Computed values

## PdAg₂ in P3̄m1
LDA results
E_f: -0.05 eV/atom

## Ca₂PbSb₂ in Immm
r²SCAN+SOC results
volume: 30.3 Å³/atom

## Ga2MoWO8F2 in P-4m2, +0.8% uniaxial strain along [100]
PBEsol results
volume: 13.2 Å³/atom

## ZrRuGa in P-62m
PBEsol results
remark: without LO-TO splitting
highest-frequency Γ mode without LO–TO splitting: 287 cm-1

## Ir₂ZnGa in P4/mmm
LDA results
B0: 263 GPa

## Sr₂CaO₃ in P3̄m1
rigid-ion Morse (force field) results
remark: without LO-TO splitting
highest-frequency Γ mode without LO–TO splitting: 506 cm-1

## SrMn₂Sb₂ in P3̄m1, ε_biax = +2% in the (0001) plane, all other strains zero
PBEsol results
remark: not the ground state
DOS within ~0.2 eV of EF: 1.273 states/eV per atom
spin polarization ratio near the Fermi energy: -53.73 %
largest atomic spin magnetic moment: 3.530 Bohr magnetons
E_strained − E_unstrained: 5.448 meV/atom
⟨σ∥⟩ (tension positive): 1.168 GPa

## CsAuMgTe₂ in Cmme
SevenNet-0 (machine-learned potential) results
volume: 38.6 Å³/atom